formula  space group  case  functional  remark  result
alpha-Al2O3  R-3c  P on Al's site, charge 0  DFT (r2SCAN)  such values missed their lab check, which had only other elements  initial-state Al 2p core-level binding energy shift relative to the pristine crystal for an atom 2.8 Å from the defect center -0.37 eV; initial-state Al 2p core-level shift (CLS) in binding energy vs. pristine bulk, mean over 3 atoms 2.9 Å from the defect centre 0.05 eV; initial-state Al 2p core-level shift (CLS) in binding energy vs. pristine bulk, mean over 2 atoms 3.2 Å from the defect centre 0.17 eV; initial-state Al 2p core-level shift (CLS) in binding energy vs. pristine bulk, mean over 2 atoms 3.7 Å from the defect centre -0.38 eV
Si2Cl6 adsorbed on Si-terminated ZrSi2(021) (axes c < a < b)  -  -  detailed balance with unit sticking on r2SCAN+rVV10//rev-vdW-DF2  the same calculation in rev-vdW-DF2 missed its lab check on binding energies  log10 of the desorption rate constant in s⁻¹ at 200 °C 11.9; log10 of the desorption rate constant in s⁻¹ at 300 °C 12.7; log10 of the desorption rate constant in s⁻¹ at 400 °C 13.3
wz-AlN with a cation-site Er concentration of 4.17%  -  stress-free, one quasi-random Al46Er2N48 cell, uniform polarization reversal through the layered hexagonal structure  DFT-LDA  not checked against measurements  barrier height for polarization switching 187.6 meV per formula unit; energy offset of the reversed-polarization state from the starting state, without dopant migration 0.0 meV per formula unit; Ps along c (ΔP/2) 132.7 μC/cm2
S vacancy near the interface of amorphous SiO2 on single-layer MoS2  -  1.5 Å into the monolayer MoS2 from interface 2, at a site bonded to 3 Mo  HSE06+D3(BJ)  one site in one model; a nearby site is lower; the defect moves or rebonds away from this site; not converged with the cell's size; a broken-symmetry spin state; this method missed its lab check  Hubbard U of the defect level, U_eff, with q = 0 as the middle charge state 1.10 eV; Hubbard U of the defect level, U_eff, with q = -1 as the middle charge state 0.98 eV